First-principles data

surface step Ir(CH<sub>2</sub>CHCH<sub>2</sub>)(CO)<sub>3</sub>* + O* → Ir(CH<sub>2</sub>CHCH<sub>2</sub>)(CO)<sub>2</sub>* + CO<sub>2</sub>* on the (211) face of iridium | rev-vdW-DF2 (remark: this method missed its lab check; a lower path, on which other bonds change too, may exist; the barrier may be far too high, as the path may not begin at the reactant's lowest pose; only an estimate, as no saddle converged) | activation barrier with respect to the separately adsorbed reactants 1.76 eV
surface reaction between Al(CH<sub>3</sub>)<sub>2</sub>* and MoOCl<sub>4</sub>* giving Al(CH<sub>3</sub>)<sub>2</sub>Cl* and MoOCl<sub>3</sub>* on molybdenum (110) | rev-vdW-DF2 (remark: this method missed its lab check; the path may rise further; only an estimate, as no saddle converged; further bonds break past the saddle) | activation barrier with respect to the separately adsorbed reactants 0.40 eV